{"formula": "rutile TiO2", "sg": "P4_2/mnm", "case": "O vacancy defect (VO), charge 0, spin 1, about C1 symmetry, nucleus: Ti with 6 O at 1.98 to 2.05 Å, 5.45 Å from the atom with the most spin", "xc": "DD-PBE0 on HSE06 geometries", "remark": "hardly checked against measurements for such a metal; the orbital term is left out, and may be large", "axial component of the ⁴⁷Ti hyperfine tensor, (A∥ − a_iso)/2 [MHz]": 5.22}